With BEEF-vdW, we obtain for SrPb4S5 in Immm a volume of 27.9 Å³ per atom.
With PBEsol+SOC, we obtain for CoPtNi2Al2 in P4mm a magnetic moment of 0.23 μB per atom.